Calculated properties

With ωB97M(2) with measured sublimation enthalpies and rev-vdW-DF2's formation energy of the solid, we obtain for the reaction CoCp(CO)2(g) + 4 SiH3Cl(g) → CoSi2(s) + 2 SiCl2(g) + 5/2 C2H2(g) + 2 CO(g) + 6 H2(g) (remark: the same calculation in ωB97M-V missed its lab check) a Δ$_r$H(298 K) of 8.77 eV.
Calculations on the overall reaction Mo(CO)6 (g) + 2SiCl4 (g) + 4H2 (g) → MoSi2 (s) + 6CO (g) + 8HCl (g) with ωB97M(2) with measured sublimation enthalpies and rev-vdW-DF2's formation energy of the solid (remark: the same calculation in ωB97M-V missed its lab check) yield a Δ$_r$H(298 K) of 7.52 eV.
Calculations on the reaction Ru(CH3)Cp(CO)2(g) + 14 O3(g) → Ru(s) + 8 CO2(g) + 4 H2(g) + 14 O2(g) with CCSD(T) with measured sublimation enthalpies yield a Δ$_r$H(298 K) of -51.34 eV.
With ωB97M-V with measured sublimation enthalpies, we obtain for Mo(s) formation from Mo(CH$_2$CHCH$_2$)$_4$(g) and 6 O$_2$(g) with 12 CO(g) and 10 H$_2$(g) as by-products (remark: this method missed its lab check) a Δ$_r$H(298 K) of -16.68 eV.